non-crystalline InGaZnO4, O atom (neighbours Ga at 1.81 Å (which has 4 O), In at 2.07 Å (5 O), In at 2.11 Å (5 O); 3.23 Å from the defect) at an O vacancy (charge +1; the missing O was bonded to 2 In and 1 Ga; nearest metals In at 1.9 Å, In at 2.0 Å, Ga at 2.6 Å, Ga at 2.7 Å and In at 3.5 Å) | r2SCAN meta-GGA (remark: a learned potential made the glass) | local s spin magnetization inside the PAW sphere 0.004 electrons | α minus β p-electron population in the atom's PAW sphere 0.054 electrons